First-principles data

At the DFT-HSE06 level, monoclinic LaPdAuSn2 (P2_1/m) (remark: doubtful: it includes the strain energy of another functional's geometry) shows a heat of formation of -0.86 eV atom⁻¹.

At the r2SCAN+rVV10 level, MnTe2S6 (C2/m) shows a heat of formation of -0.27 eV atom⁻¹.